PBE+D3 predicts that a neutral Se monovacancy (next to 4 Cd) in Cd$_2$S$_3$SeZn$_2$ [P3m1] (48-atom supercell, elemental reference states) (remark: doubtful: it includes the strain energy of another functional's geometry) has an E$_f$ of 1.43 eV.

LDA predicts that a neutral O monovacancy in AlO$_3$Sc [R3c] (40-atom supercell, elemental reference states) (remark: doubtful: it includes the strain energy of another functional's geometry) has an E$_f$ of 7.18 eV.

SevenNet-l3i5 (machine-learned potential) gives a neutral interstitial C atom in MoN$_2$Zr [P$\bar{6}$m2] (32-atom supercell, elemental reference states) an E$_f$ of 0.32 eV.

SevenNet-0 (machine-learned potential) predicts that a neutral Te-on-S antisite defect (site 1 of 2) in a sheet of In$_4$S$_2$SeTe (32-atom supercell, elemental reference states) has an E$_f$ of 0.24 eV.

WC gives a neutral Sn vacancy (next to 4 Ge) in SnGeSi [P3m1] (24-atom cell, from the pure elements) (remark: doubtful: it includes the strain energy of another functional's geometry) an E$_f$ of 2.33 eV.

PET-OMat-S (machine-learned potential) gives a neutral native Eu interstitial (Eu(i)) in EuRu4P12 [Im-3] (34-atom cell, from the pure elements) an E$_f$ of 3.56 eV.

r2SCAN gives a neutral In monovacancy (next to 4 Sb) in AlAsInSb [P3m1] (36-atom supercell, elemental reference states) (remark: doubtful) an E$_f$ of 1.58 eV.

PBEsol gives a neutral N vacancy (next to 4 B) in GaAlB2N4 [P3m1] (32-atom cell, from the pure elements) (remark: doubtful: it includes the strain energy of another functional's geometry) an E$_f$ of 5.62 eV.